LiAlSn2As4 [I-4] was studied in r²SCAN+rVV10, where its volumetric mass density equals 4.70 g/cc, its energy relative to the most stable decomposition products equals 0 meV/atom and its E_coh per atom equals 3.42 eV atom⁻¹.
SrSnBrF₃ [P4/nmm, no. 129] was studied in r²SCAN+rVV10, where its volumetric mass density equals 4.70 g/cc and its E_coh per atom equals 4.44 eV atom⁻¹.
Within PBE, Ba₂CaGa [Cmcm, no. 63] is found to have a volumetric mass density of 3.67 g/cc, an energy relative to the most stable decomposition products of 47 meV/atom, an E_coh per atom of 2.26 eV atom⁻¹ and a total DOS at the Fermi energy of 1.26 per eV per atom.
SrPt3B [P4mm] was studied in r2SCAN, where its volumetric mass density equals 13.69 g/cc and its total DOS at the Fermi energy equals 0.35 per eV per atom.
K5BiMoO4 [P-42m] was studied in r2SCAN, where its volumetric mass density equals 2.85 g/cc, its energy relative to the most stable decomposition products equals 47 meV/atom and its E_coh per atom equals 3.73 eV atom⁻¹.
Within r2SCAN, RbCaLu(CN2)F4 [Pnma] is found to have a volumetric mass density of 4.01 g/cc, an energy relative to the most stable decomposition products of 55 meV/atom and an E_coh per atom of 5.53 eV atom⁻¹.
Cu3Au-type TiPt₃ was studied in r2SCAN, where its volumetric mass density equals 17.44 g/cc, its energy relative to the most stable decomposition products equals -63 meV/atom, its E_coh per atom equals 6.35 eV atom⁻¹ and its total DOS at the Fermi energy equals 0.25 per eV per atom.
Within r2SCAN, Ag₄TeSeS₆ [Cm, no. 8] is found to have a volumetric mass density of 4.99 g/cc, an energy relative to the most stable decomposition products of 52 meV/atom and an E_coh per atom of 2.87 eV atom⁻¹.